Simulation summary

Formula & Space group & System & Functional & Remark & Result & measured \\
\hline
Cu & - & (1 1 0) face, 13.9 Å thick film & EAM (force field) & - & surface energy σ 1.48 J/m^2 & Cu (Fm-3m): mean surface energy = 1.65 J/m² (solid-vapour) \\
CaSn3Ta4O14 & R-3m & - & DFT-LDA & doubtful: it includes the strain energy of another functional's geometry & mixing energy relative to Ca2Ta2O7 and Sn2Ta2O7 in the Fd-3m structure -3.777 meV per atom & - \\
high-temperature clinoenstatite (MgSiO3) & C2/c & (0 0 1) face, 7.4 Å thick film & GGA-PBEsol & - & calculated lowest direct band-gap energy E_dir 3.278 eV & bulk MgSiO3 (enstatite, Pbca): band gap = 8.8 eV (300 K, normal-incidence specular reflectance) \\
Hg2ZnTe3 & Imm2 & - & GGA-PBE & - & G_H 15.34 GPa; Young's modulus E in the Hill approximation 40.40 GPa; ν_VRH 0.317; polycrystalline P-wave velocity 2.883 km/s; aggregate shear-wave velocity V_S 1.494 km/s; Θ_D (elastic) 153.4 K & - \\
TiSTe & - & free-standing 2D crystal & GGA-PBE & doubtful & ionization potential (IP) 5.11 eV & - \\
BaSrCuO3 & Imm2 & (0 1 0) face, 8.1 Å thick film & GGA-PBEsol & - & mean NN distance 2.111 Å; film thickness measured between the outermost atomic centers 6.404 Å; shortest interatomic distance 1.874 Å & - \\
PbCd2Sn2S5 & I4/mmm & - & GGA-PBE & - & volume 23.9 A^3/atom & - \\
TiGePTe2 & R3m & free-standing 2D crystal, layer count 1 & r²SCAN+D3(BJ)-ATM & - & cleavage energy 0.35 J/m^2 & - \\
SnGeO4 & Cmmm & - & r²SCANh & - & calculated band gap 2.58 eV & - \\
TaS2 & R-3m & free-standing 2D crystal, 4L & DFT-LDA & - & density of electronic states g(E) within roughly 0.2 eV on either side of the Fermi level 0.489 states/eV per atom & - \\
Ru & Fm-3m & neutral ruthenium interstitial, 27 atoms per supercell, pure elements as reference & GGA-PBEsol & - & formation energy 7.92 eV & - \\
alpha-cristobalite GeO2 & P41212 & (0 0 1) face, 9.0 Å thick film & PBE+D3(BJ) & doubtful: it includes the strain energy of another functional's geometry & surface energy σ 1.51 J/m^2 & - \\
In4Se3S & P3m1 & neutral selenium vacancy (site 2 of 3), 32 atoms per supercell, pure elements as reference & PBE+D3(BJ) & - & formation energy 2.21 eV & - \\
InAlO3 & R3c & (11-20) face, 5.2 Å thick film & GGA-PBEsol & - & ionization potential (IP) 6.48 eV & - \\
B3N2P & P3m1 & - & GFN1-xTB (tight binding) & - & density of electronic states g(E) within roughly 0.4 eV on either side of the Fermi level 0.000 states/eV per atom & - \\
PdNiSi2 & Pmc21 & (0 1 0) face, 11.9 Å thick film & GGA-PBEsol & - & density of electronic states g(E) within roughly 0.2 eV on either side of the Fermi level 0.463 states/eV per atom & - \\